Calculated properties

| compound | space group | case | theory | result | experimental value |
|---|---|---|---|---|---|
| K2TeO3 | P321 | - | HSE06 | calculated smallest valence-to-conduction band gap at the same k-point 4.913 eV | - |
| Be2Se3Zn | Cc, no. 9 | +3.6% biaxial strain in the (001) plane, other dimensions held | PBEsol+D3(BJ) | calculated smallest valence-to-conduction band gap at the same k-point 2.342 eV | - |
| Hf2S6Zr | Cm, no. 8 | +1% uniaxial strain along [100] | r2SCAN0 | calculated smallest valence-to-conduction band gap at the same k-point 2.847 eV; energy difference ΔE with respect to the unstrained lattice 0.686 meV atom⁻¹; uniaxial normal stress (compression negative) 0.972 GPa | - |
| Pt2S4Se2Sn | P3m1, no. 156 | +3% uniaxial strain along [1-100], other dimensions held | DD-PBE0 | calculated smallest valence-to-conduction band gap at the same k-point 1.289 eV | - |
| cubic Hf3N4 | I-43d, no. 220 | -1.5% uniaxial strain along [110] | TASK | calculated smallest valence-to-conduction band gap at the same k-point 1.697 eV | unstrained Hf3N4 (cubic Th3P4 type, I-43d): band gap 1.8 eV (nearly direct; spectroscopy combined with theory, soft X-ray spectroscopy) |
| Pb3S4Sb2Te2 | R-3m, no. 166 | - | HISS+SOC | calculated smallest valence-to-conduction band gap at the same k-point 0.350 eV | - |
| Be4OTe3 | P-43m, no. 215 | - | HSE06 | calculated smallest valence-to-conduction band gap at the same k-point 0.557 eV | - |
| Pb2TeBr2 | R-3m | on the lattice of Pb2SeBr2 | HISS | calculated smallest valence-to-conduction band gap at the same k-point 2.399 eV | - |
| Cu3O2Tl | P2, no. 3 | - | MGGAC | calculated smallest valence-to-conduction band gap at the same k-point 0.152 eV | - |
| AgCsPo | P4/nmm, no. 129 | +3% biaxial strain in the (001) plane, other dimensions held | CAM-B3LYP+SOC | calculated smallest valence-to-conduction band gap at the same k-point 2.364 eV; energy difference ΔE with respect to the unstrained lattice 7.596 meV atom⁻¹; average in-plane stress (tensile positive) 0.960 GPa | - |
| Ba2Nb2O7 | C2/m, no. 12 | -1.5% uniaxial strain along [010] | HSE06 | calculated smallest valence-to-conduction band gap at the same k-point 5.827 eV | - |
| LaNaOS | P4/nmm, no. 129 | - | PBEsol | calculated smallest valence-to-conduction band gap at the same k-point 3.160 eV | - |